First-principles data

Within r2SCAN+rVV10, CuOsCl6 [C2/m] (at 300 K) is found to have a phonon thermal conductivity of 2.7 W/m·K, an isotopically pure κ_ph of 2.7 W/m·K, a lattice thermal conductivity at a crystallite size of 100 nm of 2.0 W/m·K, a phonon thermal diffusivity of 1.6 mm²/s, a constant-volume heat capacity of 1.68 MJ/(m³ K) and a heat-capacity-weighted mean anharmonic linewidth relative to frequency (%) of 2.7.
Free carriers (electrons) in BaAgSF [P4/nmm] was studied in HSE06+SOC, where its thermoelectric power (TEP) at 900 K with doping of 1e+18 per cubic centimetre equals -524 μV K⁻¹, its thermoelectric power (TEP) at 900 K with doping of 1e+19 per cubic centimetre equals -328 μV K⁻¹ and its thermoelectric power (TEP) at 900 K with doping of 1e+20 per cubic centimetre equals -149 μV K⁻¹.
Within r2SCAN+U, CoSO4 [Cmcm] is found to have a vibrational free energy at 50 K of 92 meV/atom, a vibrational free energy at 100 K of 91 meV/atom, a vibrational free energy at 200 K of 83 meV/atom, a vibrational free energy at 298 K of 70 meV/atom, a vibrational free energy at 600 K of -4 meV/atom and a vibrational free energy at 1000 K of -153 meV/atom.
Within r2SCAN, scheelite-type BaWO4 [I41/a] is found to have a hole Fröhlich mass of 4.2 mₑ and a Frohlich mass (electron) of 2.1 mₑ.